| Crystal | Symmetry | Case | Theory | Remark | Calculated band gap [eV] |
|---|---|---|---|---|---|
| BaYLiSe3 | P21/m, #11 | - | B1WC | - | 2.3 |
| CaPd5AlGa | Fmm2 | - | DFT (PBEsol) | - | 0.0 |
| Sc4PtNi2Sn | R-3m, #166 | - | DFT (r2SCAN) | - | 0.0 |
| Ca3FeRuO8 | R3m, #160 | lattice fixed to that of Ba3FeRuO8 | hybrid DFT (HSE06) | - | 0.0 |
| Ca4NiS6 | R-3c, #167 | - | hybrid DFT (HSE06) | - | 1.0 |
| Sc3CoAg2 | Cmmm, #65 | biaxially strained by -1.2% in the (001) plane | HISS | - | 0.0 |
| KBaP | F-43m, #216 | biaxially strained by +2.4% in the (110) plane | QSGW | - | 2.2 |
| Zn5In2Se8 | I-4m2, #119 | - | GAM | - | 1.1 |
| Ca2Fe2N3 | C2/m, #12 | uniaxially strained by -2.4% along [010] | DFT (r2SCAN) | - | 0.0 |
| Mn5Fe | Cm | +1.6% biaxial strain in the (100) plane | hybrid DFT (HSE06) | - | 0.0 |
| InAl3N3Sb | Cm, #8 | - | HSE12s | - | 0.0 |
| VNi3Si2 | P-6m2 | - | DFT-LDA | - | 0.0 |
| Sr2Ni3 | P-3m1, #164 | - | AM05 | - | 0.0 |
| Ir7Ni3 | C2/m, #12 | biaxially strained by +0.75% in the (001) plane | DFT (r2SCAN) | - | 0.0 |
| C6H3I2NO3 | P-1, #2 | - | TASK | - | 2.2 |
| CaAg2GeO4 | I222, #23 | lattice fixed to that of SrAg2GeO4 | hybrid DFT (HSE06) | doubtful | 0.9 |